Computed values

Crystal  Method  Result
AlAs₀.₈₇₅P₀.₁₂₅/In₀.₄₃₇₅Al₀.₅₆₂₅P heterojunction, coherently strained to (001)-oriented GaAs  HSE06+SOC  conduction band discontinuity ΔEc (positive if higher in the second layer) 0.078 eV
In0.25Ga0.75P0.375Sb0.625/AlP0.4375Sb0.5625 on InP(001)  HSE06+SOC  conduction band discontinuity ΔEc (positive if higher in the second layer) 0.081 eV; calculated band gap Eg of the first layer 0.811 eV